First-principles data

With r2SCAN with HSE06 band edges, we obtain for B vacancy in CaSi(BO3)2 in R-3 (in the growth that favours it most) an E$_{f}$(q = +3, E$_{F}$ = E$_{VBM}$) of 0.24 eV, an E$_{f}$(q = +2, E$_{F}$ = E$_{VBM}$) of 0.35 eV, an E$_{f}$(q = +1, E$_{F}$ = E$_{VBM}$) of 1.65 eV, an E$_{f}$(q = 0, E$_{F}$ = E$_{VBM}$) of 4.89 eV, an E$_{f}$(q = -1, E$_{F}$ = E$_{VBM}$) of 7.63 eV and an E$_{f}$(q = -2, E$_{F}$ = E$_{VBM}$) of 11.37 eV.
With r2SCAN+rVV10 with HSE06 band edges, we obtain for a vacancy on the selenium sublattice (VSe) in Bi$_{2}$Se$_{2}$S in #62 (Wyckoff position 4c at (0.22, 0.25, 0.3), growth conditions giving the defect its lowest formation energy) (remark: further charges may be stable) a formation energy with the Fermi level at midgap of 0.23 eV.
With r2SCAN, we obtain for Cu$_{3}$AsSe$_{3}$S(001) in #8 (a half-occupied layer of Se termination above CuAs and, on the other side, a half-occupied layer of Se termination above 2 Cu) a mean E$_{surf}$ of 0.45 J m-2 and a mean surface stress (f$_{xx}$ + f$_{yy}$)/2 (tension positive) of 0.5 N/m.
With r2SCAN, we obtain for the (0001) surface of Ni2ZrSb in P63/mmc (ending in half a plane of Ni over Sb) a vacuum work function of 4.45 eV.
With CCSD(T) embedded in RPA+, we obtain for Li migration by the vacancy mechanism in ZnS (zinc-blende, on Zn's site, paired with a vacancy of Zn, charge -3) (remark: The guest and the vacancy have formal charges of one sign, so they may repel, and be kept together only by the definition; this method missed its lab check) an E$_{m}$ (3D) of 1.20 eV.
Calculations on Ba$_{3}$Ge$_{5}$(111) in #63 (Ba termination above Ba and BaGe$_{2}$) with r2SCAN yield a mean of the two principal surface stresses (tension positive) of 0.3 N/m.
With r2SCAN+rVV10 with HSE06 band edges, we obtain for an interstitial fluorine atom (F$_{i}$) in α-GeTe in #160 (in the growth environment that most promotes this defect) (remark: further charges may be stable) an E$_{f}$(q = +1, E$_{F}$ = E$_{VBM}$) of 1.39 eV and an E$_{f}$(q = -1, E$_{F}$ = E$_{VBM}$) of 1.41 eV.
Calculations on a random solid solution of Hf$_{0.367}$Ti$_{0.633}$S$_{3}$ in #11 with HSE06 yield a band gap from the valence band maximum to the conduction band edge near k = (0.2, 0, −0.05) of 1.59 eV, an E$_{c}$(k) − E$_{VBM}$ at zone-boundary k = (0.5, 0, −0.5) of 1.76 eV and an E$_{c}$(k) − E$_{VBM}$ at zone-boundary k = (0.5, 0, 0) of 1.79 eV.